First-principles data

MnNbB3 in Cmcm, no. 63 was studied in r2SCAN, where its niobium 4d density of states at the Fermi energy per eV per niobium atom equals 0.47, its manganese 3d density of states at the Fermi energy per eV per manganese atom equals 0.63 and its boron 2p density of states at the Fermi energy per eV per boron atom equals 0.067.

Within r2SCAN, filled Ti2Ni-type Cu2Zr4O is found to have a zirconium 4d density of states at the Fermi energy per eV per zirconium atom of 0.82, a copper 3d density of states at the Fermi energy per eV per copper atom of 0.14 and an oxygen 2p density of states at the Fermi energy per eV per oxygen atom of 0.042.

SrMnIrGe2 in I-4m2 was studied in r2SCAN, where its strontium 4d density of states at the Fermi energy per eV per strontium atom equals 0.25, its manganese 3d density of states at the Fermi energy per eV per manganese atom equals 0.43, its iridium 5d density of states at the Fermi energy per eV per iridium atom equals 0.46, its germanium 4s density of states at the Fermi energy per eV per germanium atom equals 0.022 and its germanium 4p density of states at the Fermi energy per eV per germanium atom equals 0.23.

LaY14In in Amm2 was studied in r2SCAN, where its lanthanum 5d density of states at the Fermi energy per eV per lanthanum atom equals 0.82, its lanthanum 4f density of states at the Fermi energy per eV per lanthanum atom equals 0.11, its yttrium 4d density of states at the Fermi energy per eV per yttrium atom equals 0.79, its indium 5s density of states at the Fermi energy per eV per indium atom equals 0.021 and its indium 5p density of states at the Fermi energy per eV per indium atom equals 0.40.